Simulation summary

Al3V2 in C2/m, +2% uniaxial strain parallel to [001]
functional: DFT (PBEsol)
lowest Γ-point phonon frequency excluding acoustic modes (imaginary reported as negative): 186.0 cm⁻¹